Computed values

1. HgBeS2 in I-42d, self-trapped hole: r2SCAN (remark: no self-trapped carrier was found) trapping energy 0.00 eV
2. In2GeS4 in No. 62, small electron polaron: r2SCAN (remark: no self-trapped carrier was found) trapping energy 0.00 eV
3. ordered InAs0.75P0.25 in No. 25, self-trapped hole polaron: r2SCAN+rVV10 (remark: no self-trapped carrier was found) trapping energy 0.00 eV
4. NaPrO2 (sodium praseodymium oxide) in No. 141, small electron polaron: r2SCAN (remark: no self-trapped carrier was found) trapping energy 0.00 eV
5. BiRuSe (bismuth ruthenium selenide) in No. 14, small electron polaron: r2SCAN (remark: no self-trapped carrier was found) trapping energy 0.00 eV
6. Ge2SiAs3 in C2/m, self-trapped electron: r2SCAN+rVV10 (remark: no self-trapped carrier was found) trapping energy 0.00 eV
7. AgSnO(AsO4) in C2/c, self-trapped electron: r2SCAN (remark: no self-trapped carrier was found) trapping energy 0.00 eV
8. ScSe2 (scandium selenide) in No. 12, self-trapped hole polaron: r2SCAN (remark: no self-trapped carrier was found) trapping energy 0.00 eV
9. sperrylite (platinum diarsenide), small electron polaron: r2SCAN (remark: no self-trapped carrier was found) trapping energy 0.00 eV
10. calcium metavanadate (CaV2O6) in No. 12, self-trapped hole polaron: r2SCAN trapping energy 0.50 eV, level above valence band 1.39 eV, distortion energy 0.89 eV
11. wurtz-stannite Cu2CdSiSe4, self-trapped hole polaron: r2SCAN (remark: no self-trapped carrier was found) trapping energy 0.00 eV
12. germanium (Ge), self-trapped hole polaron: r2SCAN (remark: no self-trapped carrier was found) trapping energy 0.00 eV